DFT results

| Crystal | Symmetry | Case | Theory | Remark | Specific surface energy [J m-2] |
|---|---|---|---|---|---|
| hexagonal MoNi2 (10-10) | P6/mmm | film thickness 10.5 Å | GAM | doubtful: it includes the strain energy of another functional's geometry | 2.75 |
| tetragonal BaPt2As (110) | I-42d | film thickness 5.5 Å | PET-OMAD-S (machine-learned potential) | - | 0.89 |
| orthorhombic MoCo3 (100) | Pmmn | film thickness 8.0 Å | WC | doubtful: it includes the strain energy of another functional's geometry | 2.98 |
| orthorhombic titanium aluminide (TiAl) | Pmma | (010) facet, film thickness 5.8 Å | AM05 | doubtful: it includes the strain energy of another functional's geometry | 1.85 |
| D022 MoNi3 (100) | - | film thickness 7.1 Å | MACE-MPA-0 (machine-learned potential) | - | 2.58 |
| monoclinic V7Mo2 (001) | C2/m | film thickness 8.5 Å | r2SCAN+rVV10 | - | 3.25 |
| tetragonal BPSe4 (100) | I-4 | film thickness 8.4 Å | TM | - | 0.57 |
| Cs2TlSb | Imm2 | (100) surface, 11.5 Å film | r2SCAN+D3(BJ)-ATM+SOC | doubtful: it includes the strain energy of another functional's geometry | 0.36 |
| Cs5CuBi2 | R-3m | (10-10) surface, 5.6 Å film | GGA-PBEsol | - | 0.20 |
| cubic MgScPtAu (110) | F-43m | film thickness 9.2 Å | MS0 | doubtful: it includes the strain energy of another functional's geometry | 1.28 |
| Ca2SF2 | P-3m1 | (10-11) surface, 9.0 Å film | HISS | doubtful: it includes the strain energy of another functional's geometry | 1.29 |
| trigonal Mo2CrRuN4 (11-20) | P3m1 | film thickness 7.0 Å | r2SCAN+rVV10 | - | 2.52 |